PBEsol predicts that VPtGa2 in P4/mmm, no. 123 has an elastic constant C13 of 154.1 GPa, an elastic constant C33 of 234.3 GPa, an elastic constant C44 of 60.34 GPa, a Drude plasma energy (mean over directions) of 4.460 eV, a Drude plasma energy (in the basal plane) of 4.260 eV and a Drude plasma energy (along c) of 4.837 eV.

r²SCAN gives zinc aluminate spinel a lowest optical phonon at the zone centre (negative if imaginary) of 193.5 cm⁻¹.

HISS predicts that potassium hexafluororuthenate(V) in R-3, no. 148 (remark: without LO-TO splitting) has a highest zone-center phonon of 705 cm⁻¹.

PBEsol gives VWB4 in Immm, no. 71 a lowest optical phonon at the zone centre (negative if imaginary) of 50.26 cm⁻¹.

PBEsol gives In4NP2As in R3m (at 8 GPa) a volume of 21.3 Å³ per atom.

MS0 gives ZrSnSe2Te2 in C2/m, no. 12 a formation energy of -0.68 eV per atom.

optB88-vdW gives AlSb in P42/mnm (on the lattice of GaSb) a calculated band gap of 0.82 eV. As measured, unstrained AlSb (sphalerite, F-43m) has a band gap of 1.6 eV (298 K).

rev-vdW-DF2 predicts that LiAlSe2 in P-4m2 has a lowest optical phonon at the zone centre (negative if imaginary) of 123.6 cm⁻¹.

r²SCAN predicts that TaVMn4Ga2 in I4/mmm, no. 139 (remark: doubtful) has a volume of 14.1 Å³ per atom.

r²SCAN gives KAgZn3O4 in Cm, no. 8 (+0.8% equibiaxial strain in (010)) a volume of 13.6 Å³ per atom.

r²SCAN predicts that Y3Sc2GaN6 in C2/m, no. 12 has a calculated smallest direct gap of 0.911 eV.

N12 gives Ra3SrCa2Se3Te3 in Cm, no. 8 a mean electronic relative permittivity of 5.895 and a long-wavelength refractive index (mean over directions) of 2.428.

HSE12 predicts that V2Ru3Zn in P4/mmm, no. 123 (remark: doubtful: the k-mesh, or the interpolation on it, may be too coarse) has a density of states within about 0.2 eV of the Fermi level of 0.304 states/eV per atom.

vdW-DF-cx gives ordered Hf0.25Ti0.75Zn in I4/mmm, no. 139 a density of states within about 0.2 eV of the Fermi level of 1.025 states/eV per atom.

r2SCAN+D3(BJ)-ATM predicts that SrCaIn4O8 in F-43m has a volume of 14.6 Å³ per atom.

r²SCAN gives YO2 in C2/m, no. 12 a shear modulus (Hill average) of 51.18 GPa, a Young's modulus (Hill average) of 138.0 GPa, a Poisson's ratio (Hill average) of 0.348, a longitudinal speed of sound in a polycrystal of 6.504 km/s and a transverse speed of sound in a polycrystal of 3.139 km/s.

r²SCAN predicts that InSc2AlSb4 in R3m (on the lattice of InGa2AlSb4) has a calculated smallest direct gap of 1.368 eV.

r²SCAN predicts that MgZrPd2 in Fm-3m has a formation energy of -0.71 eV per atom.

r²SCAN predicts that CdO in P42/mnm has a shear modulus (Hill average) of 11.90 GPa, a Young's modulus (Hill average) of 34.20 GPa, an elastic constant C11 of 88.82 GPa, an elastic constant C12 of 82.50 GPa and an elastic constant C13 of 102.0 GPa.

PBEsol predicts that SrZn2PtGe in I4mm, no. 107 has a density of states within about 0.2 eV of the Fermi level of 0.392 states/eV per atom, a shear modulus (Hill average) of 30.63 GPa, a Young's modulus (Hill average) of 81.70 GPa, an elastic constant C11 of 132.3 GPa, an elastic constant C12 of 29.76 GPa and an elastic constant C13 of 74.32 GPa.

PET-OMAD-S (machine-learned potential) predicts that Pd6HfSn in Fm-3m, no. 225 has a transverse speed of sound in a polycrystal of 2.508 km/s and an elastic Debye temperature of 334.3 K.

HISS+SOC predicts that GeBi2Se4 in R3m, no. 160 (remark: doubtful: the gap is so narrow that the bands may be crossed or inverted) has a calculated band gap of 0.04 eV.

TM predicts that TaVC2 in Pmmn, no. 59 has a volume of 10.1 Å³ per atom.

PBEsol gives Mg2Hf2AsP3 in Pm (at 3 GPa) a lowest optical phonon at the zone centre (negative if imaginary) of 57.07 cm⁻¹.

HISS predicts that FePtNi10 in C2/m (-2.4% uniaxial strain along [010], other dimensions held) has a density of states within about 0.4 eV of the Fermi level of 0.178 states/eV per atom, a spin polarisation near the Fermi level of 7.39 %, a largest spin moment on one atom of 3.487 μB, an energy relative to the unstrained cell of 5.012 meV/atom and a uniaxial stress, positive in tension of -6.065 GPa.

PBEsol predicts that ZnAlGaSe3Te in P1, no. 1 has a volume of 25.2 Å³ per atom.

vdW-DF-cx gives Hf3WC4 in Pm-3m, no. 221 a density of states within about 0.2 eV of the Fermi level of 0.301 states/eV per atom.

MACE-MPA-0 (machine-learned potential) predicts that MgYZn2Ga in I-4m2, no. 119 (at the lattice parameters of MgYZn2Pb) has a lowest optical phonon at the zone centre (negative if imaginary) of 63.90 cm⁻¹.

DD-r2SCANH predicts that GaAl5PAs5 in P3m1, no. 156 (-1.2% equibiaxial strain in (0001)) has a calculated band gap of 2.22 eV.

r²SCAN gives YZrIn4 in F-43m, no. 216 (remark: without LO-TO splitting) a highest zone-center phonon of 240 cm⁻¹.

PBEsol gives La4As in Pm-3m, no. 221 a density of states within about 0.2 eV of the Fermi level of 1.878 states/eV per atom, a shear modulus (Hill average) of 14.00 GPa, a Young's modulus (Hill average) of 37.79 GPa, an elastic constant C11 of 95.69 GPa, an elastic constant C12 of 15.04 GPa and an elastic constant C44 of 5.58 GPa.

PBEsol gives In2GaNSb2 in P-4m2, no. 115 a lowest optical phonon at the zone centre (negative if imaginary) of 23.45 cm⁻¹.